First-principles data

r2SCAN+rVV10 run on HfO2 (amorphous, 6.7 surface OH per nm²), Cl atom (in Cl5W; bonded to W; Cl-W 2.27 Å; one of 3 alike) of reacted WCl6 (split into Cl5W (on Hf and O) and Cl (on Hf)), θ = 0.84 nm⁻² (remark: one small patch, and a learned potential made the glass; other products may be lower) finished: height above the adsorbate-free surface's top heavy atom = 1.8 Å